{"compound": "AlBiO3", "space_group": "R-3", "system": "+1.2% biaxial strain in the (0001) plane", "method": "HSE06@PBE", "computed energy band gap [eV]": 3.99}
{"compound": "MnNbO4", "space_group": "I-4m2", "method": "DFT-PBE", "computed energy band gap [eV]": 0.00}